Simulation summary

With r²SCAN, we obtain for CsBaVO4 in Pnma a bulk modulus of 50 GPa.